Calculated properties

RPBE gives Mg2Rh3Zn (Cmmm) (remark: +1.85 eV and +2.05 eV on other faces) an adsorption energy of O less that of CO by RPBE of 2.104 eV.

RPBE gives Al$_{3}$ZnZr$_{2}$ (R-3m) (remark: −0.61 eV on another face) an adsorption energy of O less that of CO by RPBE of -0.16 eV.